DFT results

DFT (r2SCAN) gives tetragonal GaYBa (P4/nmm) a Ba 5p electron count per atom (filled states) of 6.0, an EF-referenced center of mass of the occupied Ba 5p partial DOS of -14.34 eV, an Y 4d electron count per atom (filled states) of 2.0, an EF-referenced center of mass of the occupied Y 4d partial DOS of -1.54 eV, a Ga 4s electron count per atom (filled states) of 1.4 and an EF-referenced center of mass of the occupied Ga 4s partial DOS of -5.80 eV.
r2SCAN+rVV10 predicts that monoclinic ZrCu2Te3 (P21/m) has a Cu 3d electron count per atom (filled states) of 9.7, an EF-referenced center of mass of the occupied Cu 3d partial DOS of -3.39 eV, a Zr 4d electron count per atom (filled states) of 3.0, an EF-referenced center of mass of the occupied Zr 4d partial DOS of -3.16 eV, a Te 5s electron count per atom (filled states) of 1.8 and an EF-referenced center of mass of the occupied Te 5s partial DOS of -11.74 eV.
DFT (r2SCAN) predicts that rhombohedral B6As (R-3m) has a B 2p electron count per atom (filled states) of 2.4, a mean energy of the filled boron 2p states measured from the valence band edge of -4.34 eV, an As 4s electron count per atom (filled states) of 1.3, a mean energy of the filled arsenic 4s states measured from the valence band edge of -11.11 eV, an As 4p electron count per atom (filled states) of 3.1 and a mean energy of the filled arsenic 4p states measured from the valence band edge of -3.35 eV.
DFT (r2SCAN) predicts that tetragonal NbZr (P4/nmm) has a Zr 4d electron count per atom (filled states) of 3.1, an EF-referenced center of mass of the occupied Zr 4d partial DOS of -1.40 eV, a Nb 4d electron count per atom (filled states) of 4.3 and an EF-referenced center of mass of the occupied Nb 4d partial DOS of -1.64 eV.
DFT (r2SCAN) predicts that tetragonal In4TiZr5 (P4/mmm) has an In 5p electron count per atom (filled states) of 2.3 and an EF-referenced center of mass of the occupied In 5p partial DOS of -2.78 eV.
r2SCAN+rVV10 predicts that orthorhombic IrLa4Te3 (Cmmm) has a La 5d electron count per atom (filled states) of 2.1, an EF-referenced center of mass of the occupied La 5d partial DOS of -2.69 eV, a La 4f electron count per atom (filled states) of 0.2, an EF-referenced center of mass of the occupied La 4f partial DOS of -2.27 eV, an Ir 5d electron count per atom (filled states) of 8.0 and an EF-referenced center of mass of the occupied Ir 5d partial DOS of -2.49 eV.
DFT (r2SCAN) gives tetragonal Cu3Pd4Cr (P4/mmm) a Cr 3d electron count per atom (filled states) of 4.8, an EF-referenced center of mass of the occupied Cr 3d partial DOS of -1.84 eV, a Pd 4d electron count per atom (filled states) of 9.4, an EF-referenced center of mass of the occupied Pd 4d partial DOS of -2.89 eV, a Cu 3d electron count per atom (filled states) of 9.8 and an EF-referenced center of mass of the occupied Cu 3d partial DOS of -2.14 eV.
DFT (r2SCAN) gives rhombohedral NaMgAlS3O12 (R3c) an Al 3p electron count per atom (filled states) of 0.8, a mean energy of the filled aluminum 3p states measured from the valence band edge of -7.08 eV, a S 3p electron count per atom (filled states) of 1.2, a mean energy of the filled sulfur 3p states measured from the valence band edge of -6.52 eV, an O 2p electron count per atom (filled states) of 5.0 and a mean energy of the filled oxygen 2p states measured from the valence band edge of -3.18 eV.